Simulation summary

At the PBEsol level, Co_{Cu} (site 2 of 2) in Cu3SiTe4 (space group I-42m) (1 out of 12) shows a density of states within about 0.4 eV of the Fermi level of 0.425 states/eV per atom, a spin polarisation near the Fermi level of -1.42 %, a net spin moment of the cell of 1.854 μB and a largest spin moment on one atom of 1.477 μB.
At the HSE06 level, the (100) surface plane of InAl4P2As3 (space group Imm2) (8.0 Å thin film) shows a calculated smallest direct gap of 1.992 eV.
According to PBEsol, Co2PtNi3 (space group Amm2) (remark: without LO-TO splitting) has a top optical phonon of 285 cm⁻¹.
According to HSE06, Ni_{W} in scheelite-type barium tungstate (1 out of 8) has a calculated widest gap near the Fermi level of 1.829 eV, a calculated gap between filled and empty levels of 1.803 eV, a net spin moment of the cell of 4 μB and a largest spin moment on one atom of 1.217 μB.
At the r2SCAN level, mitrofanovite Pt3Te4 (remark: doubtful: two programs disagree under PBEsol) shows an energy of formation of -0.4 eV per atom.
At the r2SCAN level, the (100) surface plane of Ti5Ge (space group Cmmm) (5.8 Å thin film) shows a mean distance to the nearest neighbour of 2.705 Å, a distance between the film's outermost nuclei of 3.891 Å and a shortest distance between two atoms of 2.671 Å.
According to rev-vdW-DF2, MoVSeTe3 (space group C2/m) has a calculated band gap of 0.0 eV.
At the r2SCAN level, Au_{Ni} (site 2 of 3) in Mn2IrNi3Ga2 (space group P-4m2) (1 out of 12) shows a density of states within about 0.4 eV of the Fermi level of 0.362 states/eV per atom, a spin polarisation near the Fermi level of -8.02 %, a net spin moment of the cell of 35.15 μB and a largest spin moment on one atom of 3.759 μB.
According to SG4, the (100) surface of LaAg5Zn7 (space group C2) (13.7 Å film) (remark: doubtful: it includes the strain energy of another functional's geometry) has a surface energy of 1.2 J/m².
According to MACE-MPA-0+D3(BJ) (machine-learned potential), YNbN2O (space group Ima2) has a shear modulus (Hill average) of 68.35 GPa, a Young's modulus (Hill average) of 182.0 GPa, a highest zone-centre vibration of the computed cell of 872.0 cm⁻¹, a Poisson's ratio (Hill average) of 0.331, a longitudinal speed of sound in a polycrystal of 6.754 km/s and a transverse speed of sound in a polycrystal of 3.394 km/s.
According to LDA, Y5Au4Al (space group P4/mmm) (remark: doubtful: it includes the strain energy of another functional's geometry) has an energy of formation of -0.8 eV per atom.
At the PBEsol level, NaGeBiTe3 (space group P3m1) shows a hole mass (harmonic mean over directions) of 0.413 m_e, a shear modulus (Hill average) of 20.69 GPa, a Young's modulus (Hill average) of 51.83 GPa, an elastic constant C11 of 71.08 GPa and an elastic constant C12 of 18.26 GPa.
At the r2SCAN+SOC level, the (101) surface plane of Nb4VRu (space group P4/mmm) (9.0 Å thin film) shows a work function of 3.5 eV.
At the PET-OMat-S+D3(BJ) (machine-learned potential) level, K_{Au}^{×} in KNa2Au3P2 (space group R-3m) (32-atom supercell, referenced to the pure elements) shows a defect formation energy of 1.5 eV.
According to PET-OMAD-S (machine-learned potential), the (100) surface plane of AgCu3 (space group P4/nmm) (4.1 Å thin film) has a surface energy of 1.7 J/m².
At the MACE-MPA-0 (machine-learned potential) level, ZrFe4Ge2 (space group P4_2/mnm) shows a volume of 14 Å³ per atom.